| formula | space group | system | functional | remark | γ_surf [J/m2] |
|---|---|---|---|---|---|
| triclinic Tl2Se2O7 (1-11) surface | No. 1 | - | r²SCAN | - | 0.15 |
| orthorhombic scandium titanium nitride (ScTi2N) | No. 65 | (110) facet | r²SCAN | - | 1.99 |
| orthorhombic tungsten iron boride (WFeB) | No. 62 | (101) facet | r²SCAN | - | 3.24 |
| MgCu4Sn | F-43m | (210) surface | r²SCAN | - | 1.45 |
| hexagonal iron boride (Fe7B3) | No. 186 | (0001) facet | r²SCAN | - | 2.59 |
| monoclinic thallium tin sulfide (Tl4SnS4) | No. 10 | (001) facet | r2SCAN+rVV10 | - | 0.17 |
| orthorhombic NaCr2OF5 (001) surface | No. 26 | - | r2SCAN+U | - | 0.99 |
| tetragonal GeSiS4 (001) surface | No. 82 | - | r²SCAN | - | 0.62 |
| orthorhombic MgB2C2 (001) surface | No. 64 | - | r2SCAN+rVV10 | may be polar | 1.78 |
| triclinic NaBaAlWO6 (110) surface | No. 1 | - | r²SCAN | perhaps lowered by a distortion | 0.79 |
| orthorhombic Zn2NCl (010) surface | No. 33 | - | r²SCAN | - | 0.82 |
| tetragonal Lu2Ge2O7 (101) surface | - | - | r²SCAN | - | 1.40 |
| MgVSiO4 | Imma | (013) surface | r2SCAN+U | may be polar | 1.47 |
| monoclinic strontium hafnium sulfide (Sr2HfS4) | No. 14 | (100) facet | r2SCAN+rVV10 | - | 0.54 |
| orthorhombic zinc manganese sulfide (ZnMn2S3) | No. 36 | (310) facet | r²SCAN | - | 0.55 |
| tetragonal GdSc4Fe5 intermetallic | No. 83 | (120) facet | r²SCAN | - | 1.27 |